Task: estimate the DFT-HSE06 result for interstitial H near the interface of a-SiO2 on a-InGaZnO4 (interface model 2) (5.0 Å inside a-SiO2 from interface 2, coordinated by 1 O (q = +1) or 1 Si (q = -1)) (remark: one site in one model; a metastable level; this method missed its lab check; includes rebonding).
Answer: vertical transition level relative to the a-InGaZnO4 valence band maximum, q = 0 → -1 3.35 eV, relaxation energy after the vertical transition from charge 0 to -1 1.53 eV, vertical transition level relative to the a-InGaZnO4 valence band maximum, q = -1 → 0 0.25 eV, relaxation energy after the vertical transition from charge -1 to 0 1.57 eV and ΔQ (0/-1) 4.6 amu^½ Å

Task: estimate the DFT-HSE06 result for an O vacancy near the interface of amorphous HfO2 on amorphous InGaZnO4 (6.4 Å into the amorphous InGaZnO4 from interface 1, at a site bonded to 1 Ga + 2 In + 1 Zn) (remark: one site in one model; a metastable level; the glass itself may hold the carrier; this method missed its lab check; includes rebonding).
Answer: vertical transition level relative to the a-InGaZnO4 valence band maximum, q = +1 → 0 3.09 eV, relaxation energy after the vertical transition from charge +1 to 0 1.12 eV, vertical transition level relative to the a-InGaZnO4 valence band maximum, q = 0 → +1 0.56 eV, relaxation energy after the vertical transition from charge 0 to +1 1.41 eV and ΔQ (+1/0) 11.6 amu^½ Å